Calculated properties

We ran GGA-PBEsol on Ga<sub>4</sub>Ta<sub>2</sub>Sc [I4/mmm, no. 139] (+0.75% biaxial strain in the (001) plane) and found that its density of states within about 0.2 eV of the Fermi level is 0.398 states/eV per atom, its energy relative to the unstrained cell is 1.640 meV/atom and its mean in-plane stress, positive in tension is 2.117 GPa.

When C<sub>12</sub>H<sub>28</sub>NiP<sub>2</sub>Se<sub>4</sub> [P2<sub>1</sub>/c, no. 14] (at 1.5 GPa) is calculated with r²SCAN, the mean electron effective mass is 2.39 m_e.

When sodium lanthanum titanate [P4/mmm, no. 123] is calculated with r2SCAN+rVV10, the calculated smallest direct gap is 2.638 eV.

When Mg3N2 [P-3m1] (-1.5% biaxial strain in the (11-20) plane) is calculated with optB88-vdW, the mean electron effective mass is 0.18 m_e.